DFT results

Crystal, Symmetry, System, Method, Remark, Result
Al3 Sc1, "Pm-3m, No. 221", N(i) diffusion, r²SCAN+rVV10 on rescaled r²SCAN geometries, not checked against measurements, migration barrier for 3D diffusion without ZPE correction 1.10 eV; migration energy Em for three-dimensional diffusion including r2SCAN ZPE 1.09 eV
Ta, "Im-3m, No. 229", H(i) diffusion, r²SCAN, this method missed its lab check on activation energies, migration barrier for 3D diffusion without ZPE correction 0.19 eV; ZPE-corrected migration barrier for 3D diffusion 0.15 eV
Al1 Ru1, "Pm-3m, No. 221", C(i) diffusion, r²SCAN, not checked against measurements, migration barrier for 3D diffusion without ZPE correction 1.72 eV; ZPE-corrected migration barrier for 3D diffusion 1.68 eV
Ru, P63/mmc, H migration by the interstitial mechanism, PBEsol on rescaled r²SCAN geometries, the same calculation in r2SCAN missed its lab check on activation energies, migration barrier for 3D diffusion without ZPE correction 0.74 eV; migration energy Em for three-dimensional diffusion including r2SCAN ZPE 0.79 eV
Ti, "P63/mmc, No. 194", C(i) diffusion, RPBE on rescaled r²SCAN geometries, the same calculation in r2SCAN missed its lab check on diffusivities, migration barrier for 3D diffusion without ZPE correction 2.02 eV; migration energy Em for three-dimensional diffusion including r2SCAN ZPE 1.99 eV
Hf, P63/mmc, O migration by the interstitial mechanism, r²SCAN+rVV10 on rescaled r²SCAN geometries, the same calculation in r2SCAN missed its lab check on diffusivities, migration barrier for 3D diffusion without ZPE correction 2.31 eV; migration energy Em for three-dimensional diffusion including r2SCAN ZPE 2.30 eV
Al2 Pt1, "Fm-3m, No. 225", H(i) diffusion, PBEsol on rescaled r²SCAN geometries, "not checked against measurements; the saddle has a very soft mode, so its vibrations are rough", migration energy Em for three-dimensional diffusion including r2SCAN ZPE 0.26 eV
Cu, Fm-3m, S migration by the interstitial mechanism, PBEsol on rescaled r²SCAN geometries, "not checked against measurements; the small cell strains the saddle, raising its energy", migration barrier for 3D diffusion without ZPE correction 0.63 eV; migration energy Em for three-dimensional diffusion including r2SCAN ZPE 0.61 eV
C1 Ta1, "Fm-3m, No. 225", "F(i) diffusion, in its equilibrium configuration F kicks out a host C atom and occupies its site", r²SCAN+rVV10 on rescaled r²SCAN geometries, not checked against measurements, migration barrier for 3D diffusion without ZPE correction 1.18 eV; migration energy Em for three-dimensional diffusion including r2SCAN ZPE 1.20 eV
TiSi2, Fddd, N migration by the interstitial mechanism, r²SCAN+rVV10 on rescaled r²SCAN geometries, not checked against measurements, migration barrier for 3D diffusion without ZPE correction 1.01 eV; migration energy Em for three-dimensional diffusion including r2SCAN ZPE 0.97 eV
W, "Im-3m, No. 229", F(i) diffusion, r²SCAN+rVV10 on rescaled r²SCAN geometries, not checked against measurements, migration barrier for 3D diffusion without ZPE correction 0.35 eV; migration energy Em for three-dimensional diffusion including r2SCAN ZPE 0.32 eV
Pt, "Fm-3m, No. 225", B(i) diffusion, PBEsol on rescaled r²SCAN geometries, "the same calculation in r2SCAN missed its lab check on diffusivities; run without spin, though r2SCAN would give the crystal moments", migration barrier for 3D diffusion without ZPE correction 1.34 eV; migration energy Em for three-dimensional diffusion including r2SCAN ZPE 1.33 eV